- ordered CdS0.4Te0.6 [Imm2, No. 44]: r2SCAN meta-GGA harmonic mean of the directional hole effective masses 0.438 mₑ
- Co6ZnGaSn4 [P6/mmm, No. 191]: AM05 calculated VBM–CBM gap 0.00 eV
- LaPt2Si [R-3m]: r2SCAN meta-GGA D(E) averaged from about 0.2 eV below to about 0.2 eV above E_F 0.429 states/eV per atom, mean carrier speed at the Fermi energy 6.379 10⁵ m/s, orientationally averaged unscreened plasma frequency 5.307 eV, unscreened plasma energy in the basal plane 6.095 eV, ω_p ∥ c 3.192 eV, orientation-averaged ρλ product 13.47 10⁻¹⁶ Ω m²
- Sc3Pt2 [P-3m1, No. 164]: SCAN D(E) averaged from about 0.2 eV below to about 0.2 eV above E_F 0.496 states/eV per atom
- Co3Al2Si [P4/mmm, No. 123]: DFT (PBEsol) D(E) averaged from about 0.2 eV below to about 0.2 eV above E_F 0.490 states/eV per atom, near-E_F spin polarization 24.17 %, Voigt–Reuss–Hill shear modulus 106.2 GPa, modulus of elasticity (Hill average) 271.5 GPa, second-order elastic constant C11 303.9 GPa, second-order elastic constant C12 159.0 GPa
- Sn3S2I2 [C2/m, No. 12]: r2SCAN meta-GGA Sn–neighbour distance averaged over the 3 closest atoms 2.839 Å
- BaCa3Pd [Pm-3m, No. 221]: r2SCAN meta-GGA formation energy per atom -0.31 eV per atom
- ordered LiTa0.5Nb0.5O3 [P1, No. 1]: r²SCAN+D3(BJ) (remark: doubtful) CBM effective mass 3.20 mₑ
- Ba2CuO2F2 [I4/mmm, No. 139], under +1.8% shear between [110] and [001]: HSE06 hybrid DFT lowest optical phonon frequency at Γ (imaginary shown as negative) 81.57 1/cm
- Ti6AgAu [Pm-3, No. 200]: DFT (PBEsol) compression modulus 142 GPa
- ordered Mg0.4Zn0.6Se0.4Te0.6 [R3m, No. 160]: DFT (PBEsol) formation energy per atom -0.66 eV per atom
- CuZnBi [F-43m], on the lattice of CuSnBi: HSE06 hybrid DFT (remark: without LO-TO splitting) highest-frequency Γ mode without LO–TO splitting 95 1/cm
- Pt5PdGe2Si [Amm2, No. 38]: SevenNet-0 (machine-learned potential) (remark: without LO-TO splitting) highest-frequency Γ mode without LO–TO splitting 335 1/cm
- CaBeF4 [I41/a, No. 88], under +3.6% shear between [110] and [001]: DFT-LDA calculated lowest direct band-gap energy E_dir 7.784 eV
- Ru2Ni [P-3m1, No. 164]: DFT-LDA D(E) averaged from about 0.2 eV below to about 0.2 eV above E_F 1.405 states/eV per atom, mean carrier speed at the Fermi energy 3.616 10⁵ m/s
- K2PdF6 [P-3m1, No. 164]: DFT (PBEsol) (remark: without LO-TO splitting) highest-frequency Γ mode without LO–TO splitting 584 1/cm
- ordered In0.5Al0.5Se [Cc, No. 9]: DFT (PBEsol) (remark: doubtful: it relaxed to a cell whose proportions differ from the given one's by over 8%) average ε_∞ 10.83, polarization-averaged long-wavelength refractive index 3.291
- V2Ir3Al [P4/mmm]: DFT (PBEsol) second-order elastic constant C33 391.0 GPa, second-order elastic constant C44 170.6 GPa, orientationally averaged unscreened plasma frequency 5.780 eV, unscreened plasma energy in the basal plane 6.072 eV, ω_p ∥ c 5.148 eV, orientation-averaged ρλ product 7.798 10⁻¹⁶ Ω m²
- CaYIrRh3 [R3m, No. 160]: HSE06 hybrid DFT V/N 17.5 Å^3/atom
- HfAgGa [P-6m2]: DFT (PBEsol) lowest optical phonon frequency at Γ (imaginary shown as negative) 82.99 1/cm
- RuCu [Amm2, No. 38]: r2SCAN meta-GGA formation energy per atom 0.25 eV per atom
- Hf4Ni [I4/m, No. 87], at a pressure of 6 GPa: HSE06 hybrid DFT V/N 19.0 Å^3/atom
- Na2AsF5 [I4mm]: DFT (PBEsol) V/N 13.8 Å^3/atom
- ordered CuGaS0.5Te1.5 [C2, No. 5]: r2SCAN meta-GGA lowest optical phonon frequency at Γ (imaginary shown as negative) 63.30 1/cm